Simulation summary

Task: estimate the r²SCAN result for a Zn atom (bonded to 4 O; to 5 O without the defect; 2.58 Å from the defect) at interstitial H (charge -1; as a hydroxyl; nearest metals Zn at 2.6 Å, Ga at 2.7 Å, In at 2.7 Å, Zn at 2.8 Å and Ga at 2.8 Å) in am-InGaZnO4 (remark: such values missed their lab check; a learned potential made the glass; metals trap two of the electrons, and in HSE06 such forms are almost never as stable as charge +1).
Answer: ⁶⁷Zn quadrupole coupling C_Q (eQV_zz/h) 22.8 MHz and EFG asymmetry parameter η 0.32